Simulation summary

Task: estimate the LAK on r²SCAN geometries result for a Zn atom (bonded to 4 O; 3.78 Å from the defect) at interstitial H (charge -1; as H on metal; nearest metals Zn at 1.7 Å, In at 2.0 Å, Ga at 2.4 Å, Zn at 3.0 Å and Ga at 3.1 Å) in amorphous InGaZnO4 generated with a cooling rate of 3 K/ps (remark: such values missed their lab check; a learned potential made the glass; usually not the lowest form at this charge).
Answer: quadrupole coupling C_Q of ⁶⁷Zn 46.4 MHz